With a learned potential, on a structure that it relaxed and DFT didn't, we obtain for NaPd₄Zn₈ (space group #139) (partner: Mg(0001), face: (1 0 0)) a work of adhesion to Mg(0001) by a learned potential, on a structure that it relaxed and DFT didn't of 1.97 J/m² and a wetting ratio with Mg(0001) by a learned potential, on a structure that it relaxed and DFT didn't of 1.523.